Relaxed structures from a DFT study of interstitial H in amorphous In-Ga-Sn oxide (In:Ga:Sn = 4:1:1)

They can include metastable forms and reference structures, such as a clean host or a free molecule. Learned potentials proposed many of the starting structures, and made any amorphous part.

A periodic cell (Ga10HIn40O95Sn10, charge +1), relaxed in r2SCAN:
156
Lattice="12.4992 0 0 0 12.4992 0 0 0 12.4992" pbc="T T T"
O 0.258 0.539 0.006
In 5.921 10.052 0.091
Sn 3.798 0.177 0.295
O 12.142 7.385 0.284
O 7.784 10.734 0.606
In 10.165 7.861 0.803
O 2.811 10.999 0.786
In 3.803 6.671 0.915
O 4.918 4.821 1.034
O 10.319 11.352 1.032
In 7.241 1.35 1.146
O 1.508 3.335 1.333
In 12.282 10.905 1.254
O 5.498 0.057 1.45
O 2.331 8.311 1.36
O 11.233 2.134 1.569
O 7.006 7.141 1.635
In 3.911 3.081 1.696
Sn 0.682 1.445 1.793
In 10.545 4.224 1.79
O 9.569 6.098 1.821
O 8.692 3.12 1.875
O 2.797 1.154 1.974
In 7.112 4.582 1.962
In 0.684 7.299 2.181
O 5.244 9.77 2.204
Sn 8.815 10.893 2.322
O 9.23 8.818 2.435
O 11.976 9.139 2.418
O 5.985 2.821 2.489
O 8.335 0.371 2.598
O 12.289 5.172 2.573
O 2.22 5.775 2.604
In 3.076 9.928 2.569
O 0.473 12.117 2.74
Ga 5.969 8.185 2.814
O 4.51 7.109 2.922
Ga 8.551 7.049 3.137
Ga 1.343 4.091 3.163
In 9.55 1.863 3.377
In 5.592 11.721 3.439
O 0.847 2.254 3.709
O 3.214 3.518 3.663
O 3.455 11.69 3.745
O 7.374 10.684 3.792
O 7.736 5.377 3.85
O 10.164 10.896 3.954
In 3.644 5.635 4.131
In 2.783 1.238 4.21
O 10.539 3.767 4.176
O 7.088 7.869 4.237
Sn 10.943 8.926 4.191
O 10.009 7.116 4.33
O 0.128 7.458 4.283
O 2.457 9.267 4.375
O 5.349 0.942 4.596
In 11.584 5.684 4.553
In 12.104 11.87 4.646
O 10.92 1.019 4.663
In 6.068 2.882 4.668
O 8.145 2.565 4.894
O 5.364 4.876 5.048
O 0.741 4.406 5.176
Ga 6.477 6.372 5.208
In 8.976 4.561 5.462
O 12.277 9.943 5.522
In 8.541 10.922 5.517
In 11.931 2.606 5.573
O 1.363 0.031 5.651
In 1.492 8.048 5.727
In 2.761 10.913 5.693
O 4.975 11.028 5.821
O 9.744 9.215 5.926
O 2.653 6.213 5.956
O 3.394 1.568 6.2
O 5.199 7.395 6.265
O 10.754 5.303 6.416
O 7.86 6.225 6.463
O 7.564 12.478 6.501
Sn 5.114 0.426 6.627
Ga 1.554 4.608 6.839
In 8.414 1.844 6.94
O 5.99 2.254 6.897
O 2.848 9.186 7.008
In 5.178 9.336 7.007
In 8.388 8.094 7.077
O 7.295 9.844 7.071
O 10.577 1.955 7.157
O 0.935 2.688 7.282
O 8.264 3.835 7.259
Ga 4.142 6.217 7.301
O 0.235 7.858 7.443
Ga 2.048 0.987 7.496
In 11.306 9.697 7.523
O 10.23 11.528 7.584
O 3.252 11.931 7.699
O 3.091 4.633 7.867
O 5.586 5.182 7.951
In 11.166 6.333 8.136
In 4.76 3.26 8.254
O 0.445 5.044 8.381
Sn 7.531 5.253 8.436
O 9.998 8.204 8.448
In 7.649 11.555 8.448
O 0.564 0.188 8.531
Sn 11.015 0.619 8.612
O 5.698 12.446 8.601
O 3.236 1.867 8.812
In 1.845 8.768 8.771
O 3.604 7.119 8.918
O 7.228 7.349 8.908
O 8.609 0.989 8.988
Ga 0.344 3.271 9.027
O 5.05 9.73 9.05
O 9.38 5.531 9.189
O 12.409 9.795 9.359
Sn 4.097 11.541 9.556
O 6.975 3.666 9.71
O 11.63 2.215 9.811
In 2.818 5.43 9.964
O 8.344 10.496 9.998
In 5.35 7.927 10.097
O 2.505 10.383 10.052
O 11.582 6.673 10.227
In 8.692 8.432 10.175
O 4.173 3.829 10.259
H 12.458 6.273 10.309
O 1.505 3.571 10.523
In 0.746 11.808 10.496
O 11.032 12.262 10.518
Sn 7.986 2.076 10.562
Ga 2.987 2.284 10.612
O 1.515 7.857 10.626
O 2.698 0.345 10.89
Sn 12.141 8.555 11.016
O 9.539 3.069 11.177
In 9.674 5.088 11.201
O 5.625 6.23 11.251
O 4.954 11.537 11.431
O 6.941 8.555 11.468
O 10.305 9.207 11.547
In 5.758 4.15 11.557
In 9.376 11.252 11.632
O 8.983 6.976 11.707
In 10.921 1.609 11.898
O 6.499 2.173 11.887
In 2.522 9.332 11.949
O 8.784 0.758 11.977
O 2.515 5.738 12.009
O 0.502 10.175 11.975
O 4.399 8.477 12.093
O 3.864 2.153 12.288
O 11.355 4.48 12.325
Ga 7.143 6.8 12.285
In 0.846 4.657 12.402
O 7.586 4.92 12.446

A periodic cell (Ga10HIn40O95Sn10, charge +1), relaxed in HSE06:
156
Lattice="12.4992 0 0 0 12.4992 0 0 0 12.4992" pbc="T T T"
O 7.528 4.899 0.014
In 5.919 10.019 0.086
Sn 3.81 0.158 0.292
O 12.084 7.533 0.328
O 7.749 10.795 0.592
In 10.084 7.83 0.753
O 2.842 10.985 0.799
In 3.726 6.642 0.929
O 4.822 4.805 1
O 10.312 11.324 1.007
In 7.261 1.335 1.134
O 1.518 3.33 1.339
In 12.25 10.851 1.287
O 2.298 8.31 1.371
O 5.49 0.101 1.459
O 11.273 2.177 1.514
O 6.99 7.13 1.627
In 3.923 3.054 1.71
In 10.559 4.237 1.742
Sn 0.686 1.448 1.769
O 9.545 6.086 1.812
O 8.732 3.123 1.907
O 2.79 1.145 1.978
In 7.164 4.572 2.007
In 0.643 7.306 2.196
O 5.233 9.755 2.189
O 9.18 8.825 2.342
Sn 8.808 10.886 2.297
O 5.998 2.851 2.503
O 12.027 9.179 2.527
O 8.377 0.379 2.567
O 12.262 5.172 2.603
O 2.189 5.787 2.614
In 3.08 9.904 2.582
O 0.434 12.134 2.703
Ga 5.945 8.158 2.789
O 4.478 7.098 2.913
Ga 8.547 7.078 3.122
Ga 1.329 4.095 3.157
In 9.533 1.881 3.409
In 5.576 11.732 3.411
O 0.843 2.249 3.691
O 3.197 3.522 3.654
O 3.465 11.678 3.749
O 7.354 10.707 3.752
O 7.765 5.396 3.87
O 10.132 10.863 3.946
In 3.642 5.613 4.116
In 2.73 1.201 4.198
O 10.539 3.758 4.239
O 7.064 7.866 4.215
Sn 10.971 8.943 4.248
O 10.028 7.17 4.273
O 0.138 7.45 4.324
O 2.436 9.282 4.392
O 5.42 0.91 4.62
O 10.932 1.016 4.636
In 11.569 5.69 4.557
In 12.095 11.865 4.617
In 6.071 2.864 4.679
O 8.139 2.571 4.913
O 5.376 4.873 5.019
O 0.723 4.398 5.186
Ga 6.478 6.376 5.209
In 8.973 4.572 5.486
In 8.479 10.875 5.484
In 11.935 2.593 5.556
O 12.241 9.978 5.558
O 1.353 12.497 5.625
In 1.52 8.024 5.743
In 2.764 10.904 5.708
O 4.96 11.011 5.848
O 9.728 9.227 5.95
O 2.671 6.193 5.95
O 3.393 1.502 6.162
O 5.2 7.395 6.28
O 10.707 5.419 6.401
O 7.848 6.239 6.473
O 7.63 12.466 6.509
Sn 5.11 0.404 6.624
Ga 1.553 4.598 6.835
In 8.438 1.845 6.946
O 5.972 2.228 6.903
O 2.835 9.175 7.027
In 5.181 9.329 7.025
O 10.594 1.933 7.144
In 8.396 8.089 7.101
O 7.29 9.83 7.076
O 0.952 2.666 7.265
O 8.242 3.832 7.259
Ga 4.151 6.212 7.305
Ga 2.066 0.976 7.503
O 0.247 7.878 7.453
In 11.287 9.721 7.551
O 10.235 11.539 7.672
O 3.235 11.912 7.718
O 3.092 4.624 7.868
O 5.595 5.165 7.948
In 11.201 6.369 8.131
In 4.761 3.258 8.23
O 0.423 5.016 8.35
Sn 7.541 5.258 8.443
In 7.692 11.576 8.44
O 9.994 8.22 8.462
O 0.577 0.232 8.572
Sn 11.033 0.632 8.627
O 5.697 12.38 8.568
O 3.269 1.857 8.783
In 1.823 8.788 8.789
O 3.606 7.091 8.929
O 7.241 7.333 8.918
O 8.595 1.037 9.006
Ga 0.35 3.249 8.996
O 9.423 5.522 9.132
O 5.02 9.687 9.06
O 12.401 9.818 9.367
Sn 4.106 11.507 9.556
O 11.59 2.257 9.793
O 7.046 3.724 9.761
In 2.9 5.39 9.961
O 8.306 10.504 10.005
In 5.336 7.91 10.117
O 2.503 10.385 10.069
O 11.601 6.714 10.231
In 8.665 8.442 10.176
O 4.218 3.78 10.252
H 12.487 6.354 10.352
O 1.541 3.513 10.481
In 0.762 11.836 10.521
O 11.039 12.284 10.528
Sn 8.04 2.137 10.585
Ga 3.031 2.24 10.59
O 1.48 7.916 10.649
O 2.743 0.327 10.871
Sn 12.118 8.614 11.033
In 9.796 5.119 11.109
O 5.641 6.198 11.203
O 9.571 3.118 11.274
O 4.951 11.502 11.438
O 6.931 8.529 11.483
O 10.257 9.207 11.515
In 5.76 4.135 11.592
In 9.357 11.265 11.617
O 8.951 6.925 11.661
In 10.931 1.586 11.897
O 6.537 2.166 11.883
O 8.822 0.78 11.962
O 2.469 5.748 11.952
In 2.513 9.332 11.962
O 0.492 10.225 11.991
O 4.375 8.44 12.099
O 3.863 2.123 12.296
In 0.903 4.527 12.321
O 11.415 4.621 12.326
Ga 7.122 6.753 12.282
O 0.302 0.609 12.456

A periodic cell (Ga10HIn40O95Sn10, charge +1), relaxed in r2SCAN:
156
Lattice="12.4992 0 0 0 12.4992 0 0 0 12.4992" pbc="T T T"
H 11.951 6.399 0.023
In 5.916 10.117 0.013
O 0.143 0.471 0.12
Sn 3.717 0.179 0.347
O 12.13 7.349 0.287
O 7.731 10.907 0.542
In 3.873 6.695 0.702
In 10.116 8.003 0.785
O 2.746 10.976 0.831
O 10.306 11.284 0.997
In 7.177 1.323 1.132
O 4.834 4.816 1.116
In 12.289 10.887 1.224
O 2.3 8.231 1.262
O 1.525 3.297 1.401
O 5.439 0.064 1.478
O 11.268 2.253 1.556
In 10.548 4.319 1.732
O 7.007 7.097 1.652
In 3.917 3.056 1.772
O 9.632 6.207 1.791
Sn 0.652 1.423 1.852
O 8.732 3.218 1.893
O 2.762 1.133 2.006
In 7.099 4.598 2.001
O 5.268 9.779 2.147
In 0.728 7.249 2.247
O 11.899 9.046 2.339
Sn 8.779 10.932 2.272
O 9.082 8.873 2.355
O 8.372 0.424 2.542
O 6.008 2.81 2.51
In 3.124 9.777 2.517
O 12.264 5.187 2.654
O 2.19 5.731 2.693
O 4.445 7.189 2.811
Ga 5.969 8.184 2.769
O 0.417 12.086 2.755
Ga 8.554 7.089 3.106
Ga 1.327 4.09 3.23
In 9.523 1.944 3.365
In 5.518 11.696 3.445
O 3.23 3.481 3.73
O 7.339 10.736 3.727
O 3.392 11.62 3.698
O 0.846 2.231 3.757
O 7.789 5.426 3.857
O 10.148 10.865 3.906
In 3.723 5.65 4.053
In 2.83 1.24 4.23
O 7.072 7.911 4.215
Sn 10.995 8.939 4.206
O 10.541 3.79 4.258
O 10.012 7.176 4.299
O 0.138 7.485 4.331
O 2.425 9.154 4.31
O 5.192 0.965 4.572
O 10.874 1.043 4.636
In 11.576 5.714 4.603
In 12.032 11.892 4.627
In 6.047 2.874 4.693
O 8.121 2.601 4.876
O 5.414 4.908 4.999
O 0.741 4.385 5.209
Ga 6.513 6.418 5.206
In 8.499 10.853 5.434
In 8.989 4.598 5.493
O 12.284 10.002 5.512
In 11.914 2.617 5.555
In 2.758 10.821 5.586
O 1.346 12.477 5.613
O 4.987 11.006 5.75
In 1.582 7.927 5.755
O 2.733 6.118 5.949
O 9.787 9.239 5.933
O 3.326 1.59 6.287
O 5.231 7.397 6.275
O 7.706 12.47 6.424
O 10.775 5.414 6.472
O 7.886 6.249 6.468
Sn 5.036 0.401 6.622
Ga 1.692 4.485 6.8
In 8.441 1.846 6.894
O 6.006 2.185 6.87
O 2.896 9.168 6.942
In 5.226 9.359 7.03
O 10.611 1.971 7.14
In 8.469 8.085 7.101
O 7.338 9.812 7.051
O 8.25 3.823 7.249
Ga 1.883 0.798 7.298
O 0.976 2.609 7.283
Ga 4.223 6.136 7.275
O 0.31 7.895 7.449
In 11.331 9.735 7.506
O 3.22 11.901 7.61
O 10.191 11.539 7.69
O 3.232 4.443 7.806
O 5.663 5.14 7.93
In 11.348 6.384 8.194
In 4.971 3.188 8.399
O 0.655 4.997 8.395
Sn 7.584 5.272 8.434
In 7.854 11.565 8.366
O 5.82 12.198 8.396
O 0.534 0.229 8.535
O 10.033 8.268 8.473
Sn 10.968 0.669 8.647
In 1.968 8.904 8.752
O 3.624 7.049 8.852
O 8.685 1.092 9.015
Ga 0.37 3.205 8.99
O 7.239 7.326 8.957
O 9.452 5.519 9.073
O 4.909 9.687 9.06
O 3.932 1.419 9.203
O 12.464 9.857 9.292
Sn 4.16 11.709 9.496
O 6.984 3.701 9.72
O 11.566 2.289 9.818
In 2.688 5.401 9.807
O 8.296 10.51 10.02
O 2.515 10.591 10.028
In 5.327 7.911 10.104
O 11.588 6.673 10.243
In 8.699 8.442 10.191
O 4.146 3.87 10.265
O 1.577 3.37 10.453
In 0.729 11.835 10.523
O 11.059 12.286 10.524
Sn 8.123 2.242 10.614
O 1.594 7.968 10.565
Ga 3.132 2.215 10.684
Sn 12.146 8.503 10.832
In 10.027 5.266 11.019
O 2.453 0.486 11.183
O 9.64 3.264 11.354
O 5.465 6.289 11.427
O 4.893 11.644 11.414
O 6.949 8.538 11.494
O 10.338 9.213 11.505
In 5.679 4.146 11.636
In 9.383 11.287 11.596
O 8.984 6.948 11.7
O 6.581 2.2 11.871
O 2.491 5.721 11.878
In 2.493 9.413 11.9
O 0.443 10.113 11.935
O 8.882 0.836 11.952
In 10.919 1.601 11.953
O 4.384 8.612 12.035
In 1.029 4.385 12.272
Ga 7.157 6.771 12.3
O 3.996 2.181 12.366
O 11.564 4.83 12.401
O 7.464 4.913 12.485

A periodic cell (Ga10HIn40O95Sn10, charge +1), relaxed in HSE06:
156
Lattice="12.4992 0 0 0 12.4992 0 0 0 12.4992" pbc="T T T"
O 7.433 4.853 0.045
H 11.972 6.432 0.021
In 5.891 10.067 0.009
O 0.126 0.436 0.139
O 12.124 7.381 0.293
Sn 3.679 0.168 0.371
O 7.627 11.114 0.519
In 3.828 6.678 0.688
In 7.22 0.807 0.788
In 10.101 8.001 0.761
O 2.766 10.946 0.848
O 10.268 11.183 0.943
O 4.695 4.795 1.008
In 12.262 10.892 1.225
O 2.286 8.23 1.276
O 1.527 3.311 1.407
O 5.368 0.086 1.524
O 11.33 2.312 1.456
In 10.597 4.359 1.703
O 6.973 7.016 1.66
Sn 0.64 1.437 1.841
In 3.933 3.048 1.804
O 9.638 6.235 1.771
O 2.728 1.133 2.019
O 8.849 3.316 1.974
In 7.164 4.535 2.055
O 5.277 9.752 2.127
O 8.91 8.89 2.183
In 0.71 7.269 2.272
Sn 8.771 10.921 2.256
O 8.415 0.433 2.426
O 11.879 9.057 2.364
In 3.143 9.748 2.53
O 5.911 2.992 2.668
O 12.249 5.206 2.684
O 2.154 5.756 2.743
Ga 5.953 8.14 2.738
O 0.367 12.104 2.742
O 4.42 7.168 2.797
Ga 8.54 7.107 3.073
Ga 1.315 4.098 3.242
In 9.43 1.962 3.383
In 5.497 11.721 3.472
O 3.178 3.489 3.741
O 7.331 10.807 3.711
O 3.39 11.607 3.701
O 0.82 2.232 3.753
O 7.803 5.461 3.896
O 10.12 10.818 3.88
In 3.721 5.631 4.05
In 2.805 1.241 4.229
O 10.026 7.253 4.214
O 7.051 7.927 4.192
Sn 11.048 8.959 4.253
O 2.418 9.155 4.322
O 10.537 3.807 4.356
O 0.146 7.5 4.37
O 5.176 0.965 4.609
O 10.84 1.057 4.585
In 11.554 5.737 4.614
In 12.005 11.919 4.609
In 6.009 2.898 4.761
O 8.085 2.61 4.906
O 5.388 4.955 5.066
O 0.715 4.393 5.234
Ga 6.511 6.451 5.215
In 8.475 10.813 5.418
In 11.905 2.613 5.527
In 8.973 4.625 5.517
O 12.264 10.06 5.524
In 2.754 10.817 5.583
O 1.336 12.462 5.601
In 1.62 7.905 5.774
O 4.973 11.009 5.769
O 2.747 6.107 5.963
O 9.8 9.247 5.954
O 3.294 1.58 6.276
O 5.238 7.425 6.306
O 7.802 12.458 6.43
O 10.699 5.59 6.459
O 7.863 6.27 6.494
Sn 4.984 0.402 6.64
Ga 1.692 4.474 6.81
In 8.481 1.847 6.888
O 5.971 2.168 6.898
O 2.887 9.189 6.957
O 7.35 9.8 7.044
O 10.643 1.944 7.124
In 8.495 8.082 7.117
In 5.238 9.376 7.051
Ga 1.861 0.787 7.28
O 0.977 2.598 7.284
O 8.253 3.822 7.261
Ga 4.248 6.127 7.272
O 0.324 7.924 7.446
In 11.332 9.744 7.526
O 3.231 11.922 7.621
O 10.222 11.537 7.742
O 3.234 4.427 7.824
O 5.672 5.13 7.958
In 11.368 6.413 8.195
In 4.996 3.184 8.435
O 0.633 4.981 8.38
Sn 7.591 5.278 8.444
In 7.886 11.569 8.353
O 5.833 12.154 8.363
O 0.549 0.227 8.541
O 10.033 8.285 8.49
Sn 11.002 0.668 8.64
In 1.961 8.936 8.757
O 3.645 7.025 8.859
O 8.705 1.113 8.999
Ga 0.395 3.2 8.988
O 7.251 7.327 8.972
O 9.46 5.518 9.07
O 4.921 9.671 9.079
O 3.998 1.377 9.265
O 12.474 9.862 9.299
Sn 4.199 11.696 9.503
O 7.005 3.716 9.732
O 11.587 2.282 9.81
In 2.75 5.369 9.804
O 8.304 10.505 10.01
O 2.539 10.614 10.04
In 5.337 7.883 10.106
O 11.596 6.703 10.231
In 8.683 8.426 10.197
O 4.173 3.833 10.288
O 1.604 3.353 10.45
In 0.753 11.834 10.53
O 11.108 12.287 10.508
Sn 8.166 2.279 10.576
O 1.598 8.016 10.562
Ga 3.16 2.189 10.713
Sn 12.158 8.515 10.835
In 10.069 5.281 10.997
O 2.424 0.502 11.237
O 9.67 3.281 11.337
O 5.528 6.255 11.378
O 4.889 11.631 11.441
O 6.958 8.538 11.537
O 10.335 9.185 11.472
In 9.467 11.267 11.516
In 5.684 4.098 11.683
O 8.962 6.913 11.684
O 8.953 0.808 11.847
O 6.637 2.126 11.829
O 2.445 5.756 11.826
In 10.962 1.623 11.923
In 2.49 9.411 11.912
O 0.44 10.12 11.946
O 4.363 8.561 12.027
In 1.056 4.37 12.263
Ga 7.155 6.714 12.312
O 4.021 2.145 12.398
O 11.606 4.877 12.379

A periodic cell (Ga10HIn40O95Sn10, charge -1), relaxed in r2SCAN:
156
Lattice="12.4992 0 0 0 12.4992 0 0 0 12.4992" pbc="T T T"
In 0.769 4.852 -0.001
In 5.932 10.072 0.013
O 0.114 0.486 0.081
Sn 3.749 0.258 0.255
O 12.221 7.181 0.31
O 7.729 10.87 0.566
In 3.904 6.724 0.79
In 10.227 7.835 0.823
O 2.813 11.043 0.775
O 10.278 11.299 1.028
O 4.84 4.821 1.13
In 7.232 1.386 1.165
In 12.254 10.908 1.21
O 1.438 3.364 1.347
O 2.36 8.334 1.337
O 5.449 0.123 1.426
O 11.164 2.123 1.671
In 3.828 3.1 1.722
O 6.981 7.069 1.667
Sn 0.625 1.455 1.806
In 10.486 4.224 1.821
O 9.572 6.101 1.826
O 2.746 1.177 1.935
O 8.646 3.125 1.935
In 7.031 4.586 2.015
In 0.738 7.321 2.212
O 5.268 9.788 2.155
O 11.885 9.077 2.34
Sn 8.774 10.877 2.297
O 9.137 8.809 2.364
O 5.944 2.806 2.527
In 3.107 9.953 2.539
O 8.315 0.371 2.609
O 12.234 5.151 2.608
O 2.16 5.759 2.666
O 0.443 12.093 2.728
Ga 5.962 8.192 2.793
O 4.459 7.17 2.866
Ga 8.543 7.05 3.121
Ga 1.298 4.083 3.2
In 9.536 1.862 3.419
In 5.59 11.769 3.393
O 0.812 2.227 3.729
O 3.178 3.495 3.702
O 3.473 11.729 3.723
O 7.335 10.679 3.765
O 7.787 5.38 3.879
O 10.133 10.87 3.928
In 3.657 5.652 4.094
In 2.746 1.253 4.228
O 7.082 7.884 4.217
Sn 10.95 8.928 4.2
O 10.543 3.764 4.287
O 10.018 7.129 4.301
O 0.126 7.491 4.284
O 2.39 9.34 4.33
O 5.38 0.938 4.628
In 11.604 5.699 4.592
In 12.09 11.882 4.63
O 10.884 1.011 4.734
In 6.064 2.886 4.706
O 8.144 2.584 4.945
O 5.403 4.902 4.962
O 0.743 4.379 5.189
Ga 6.517 6.384 5.199
In 9.012 4.583 5.543
O 12.249 9.973 5.507
In 8.502 10.863 5.49
O 1.355 0.033 5.601
In 11.924 2.595 5.651
In 1.531 8.063 5.708
In 2.773 10.95 5.675
O 4.98 11.01 5.818
O 2.673 6.299 5.87
O 9.744 9.199 5.93
O 3.378 1.519 6.222
O 5.223 7.38 6.236
O 10.825 5.399 6.486
O 7.877 6.227 6.476
O 7.609 12.451 6.489
Sn 5.13 0.41 6.638
Ga 1.68 4.522 6.797
O 6.009 2.234 6.934
In 8.416 1.827 6.978
O 2.873 9.23 6.979
In 5.204 9.308 6.997
O 7.315 9.806 7.076
O 10.586 1.923 7.243
Ga 4.171 6.145 7.229
In 8.451 8.064 7.156
O 8.339 3.822 7.342
O 3.401 4.403 7.305
O 0.874 2.736 7.387
O 0.257 7.938 7.404
In 11.323 9.705 7.545
Ga 2.061 1.026 7.583
O 10.176 11.496 7.643
O 3.288 11.945 7.707
O 5.644 5.216 7.975
In 11.405 6.343 8.219
In 4.818 3.272 8.341
O 0.588 0.044 8.44
O 0.981 5.287 8.367
In 7.774 11.521 8.44
Sn 7.535 5.254 8.47
O 10.041 8.254 8.493
Sn 11.069 0.556 8.646
O 5.768 12.362 8.564
In 1.876 8.835 8.745
O 3.617 7.055 8.832
O 3.264 1.84 8.901
O 7.192 7.386 8.945
O 8.572 0.987 9.023
H 11.276 4.265 9.048
O 5.005 9.66 9.049
Ga 0.125 3.44 9.122
O 9.318 5.739 9.132
O 12.447 9.723 9.375
Sn 4.166 11.495 9.504
O 6.847 3.643 9.706
In 2.503 5.601 9.944
O 11.895 1.924 9.955
In 5.353 7.846 10.091
O 8.293 10.448 10.065
O 2.499 10.486 10.053
O 3.998 4.009 10.204
In 8.738 8.362 10.236
O 11.64 6.57 10.275
In 0.717 11.838 10.528
O 11.031 12.09 10.475
Sn 7.99 2.146 10.569
Ga 2.844 2.414 10.639
O 1.372 3.677 10.584
O 1.637 7.861 10.581
O 9.591 3.177 10.916
In 10.058 5.187 10.978
Sn 12.181 8.382 10.976
O 2.508 0.5 11.058
O 5.483 6.258 11.435
O 4.92 11.614 11.392
O 6.975 8.477 11.525
In 5.586 4.115 11.595
O 10.362 9.127 11.585
In 9.393 11.281 11.618
O 9.01 6.854 11.746
In 10.928 1.756 11.901
O 6.503 2.151 11.885
In 2.511 9.392 11.938
O 8.893 0.862 11.975
O 4.404 8.592 12.019
O 0.481 10.082 11.972
O 2.503 5.779 12.053
O 3.902 2.284 12.253
Ga 7.178 6.702 12.317
O 11.35 4.255 12.37
O 7.42 4.827 12.492

A periodic cell (Ga10HIn40O95Sn10, charge -1), relaxed in HSE06:
156
Lattice="12.4992 0 0 0 12.4992 0 0 0 12.4992" pbc="T T T"
O 7.391 4.83 0.044
In 5.923 10.055 0.011
O 0.125 0.49 0.087
Sn 3.742 0.23 0.272
O 12.143 7.373 0.341
O 7.707 10.877 0.563
In 3.873 6.7 0.746
In 10.135 7.816 0.755
O 2.838 11.013 0.795
O 10.27 11.283 0.999
O 4.776 4.795 1.106
In 7.238 1.363 1.154
In 12.235 10.9 1.231
O 1.454 3.345 1.349
O 2.346 8.308 1.327
O 5.44 0.141 1.443
O 11.191 2.165 1.605
In 3.863 3.055 1.75
In 10.511 4.248 1.748
O 6.991 7.079 1.658
Sn 0.62 1.462 1.8
O 9.548 6.098 1.814
O 2.737 1.162 1.954
O 8.69 3.145 1.952
In 7.085 4.577 2.049
O 5.255 9.768 2.149
In 0.697 7.332 2.206
O 9.135 8.82 2.301
Sn 8.775 10.882 2.275
O 5.97 2.825 2.544
O 11.987 9.168 2.462
In 3.107 9.897 2.545
O 8.365 0.391 2.57
O 12.206 5.138 2.649
O 2.122 5.768 2.67
O 0.403 12.128 2.716
O 4.454 7.137 2.822
Ga 5.948 8.168 2.768
Ga 8.553 7.077 3.113
Ga 1.286 4.09 3.194
In 9.533 1.894 3.431
In 5.555 11.766 3.389
O 0.807 2.238 3.718
O 3.165 3.498 3.691
O 7.32 10.716 3.726
O 3.459 11.693 3.721
O 7.801 5.399 3.893
O 10.104 10.856 3.92
In 3.66 5.633 4.048
In 2.695 1.214 4.224
O 7.064 7.88 4.198
Sn 10.986 8.949 4.23
O 10.042 7.175 4.262
O 0.145 7.477 4.316
O 10.542 3.757 4.359
O 2.435 9.289 4.354
O 5.367 0.921 4.644
In 11.594 5.705 4.602
In 12.071 11.884 4.609
O 10.895 1.026 4.711
In 6.064 2.864 4.722
O 5.398 4.894 4.946
O 8.133 2.582 4.95
O 0.736 4.371 5.218
Ga 6.514 6.38 5.194
O 12.224 10.009 5.53
In 8.462 10.833 5.452
In 11.924 2.597 5.648
In 9.01 4.594 5.558
O 1.351 12.487 5.567
In 1.571 8.007 5.724
In 2.758 10.916 5.67
O 4.959 11.007 5.832
O 2.718 6.238 5.872
O 9.734 9.215 5.932
O 3.335 1.519 6.21
O 5.23 7.385 6.246
O 10.796 5.478 6.485
O 7.873 6.238 6.472
O 7.695 12.442 6.487
Sn 5.066 0.404 6.645
Ga 1.67 4.528 6.815
O 5.971 2.204 6.934
In 8.455 1.822 6.971
O 2.857 9.217 7.001
In 5.205 9.309 6.997
In 8.446 8.067 7.142
O 7.307 9.798 7.059
O 10.612 1.908 7.244
Ga 4.198 6.145 7.243
O 8.316 3.812 7.323
O 0.879 2.734 7.405
O 0.268 7.963 7.4
O 3.325 4.46 7.545
In 11.305 9.716 7.549
Ga 2.077 1.034 7.616
O 10.208 11.511 7.707
O 3.295 11.944 7.705
O 5.672 5.166 7.909
In 11.41 6.388 8.214
In 4.85 3.26 8.354
O 0.933 5.294 8.37
In 7.8 11.545 8.419
O 0.613 0.084 8.485
Sn 7.546 5.253 8.462
O 10.014 8.268 8.476
O 5.77 12.317 8.527
Sn 11.097 0.56 8.66
In 1.832 8.878 8.758
O 3.326 1.798 8.908
O 3.657 7.032 8.855
O 7.185 7.356 8.948
O 8.551 1.033 9.028
O 5.001 9.634 9.042
Ga 0.117 3.43 9.113
H 11.281 4.289 9.112
O 9.335 5.709 9.098
O 12.421 9.759 9.371
Sn 4.193 11.46 9.492
O 6.897 3.681 9.73
In 2.578 5.497 9.836
O 11.841 1.952 9.957
O 8.274 10.454 10.035
In 5.346 7.838 10.104
O 2.508 10.512 10.053
O 4.061 3.94 10.236
In 8.712 8.366 10.211
O 11.61 6.656 10.254
O 1.428 3.613 10.534
O 11.032 12.128 10.509
Sn 8.028 2.185 10.585
Ga 2.903 2.354 10.647
O 1.605 7.944 10.59
In 0.727 11.849 10.558
In 10.112 5.203 10.928
Sn 12.16 8.437 10.991
O 2.496 0.5 11.1
O 9.604 3.196 11.077
O 5.486 6.252 11.439
O 4.908 11.599 11.39
O 6.964 8.477 11.517
O 10.306 9.143 11.541
In 5.604 4.112 11.637
In 9.37 11.256 11.597
O 8.976 6.828 11.694
O 8.876 0.832 11.949
In 10.908 1.647 11.901
O 6.541 2.167 11.892
O 2.493 5.801 11.938
In 2.498 9.393 11.938
O 4.39 8.586 12.013
O 0.473 10.137 11.976
O 3.92 2.235 12.287
Ga 7.164 6.693 12.316
O 11.419 4.436 12.362
In 0.884 4.71 12.401
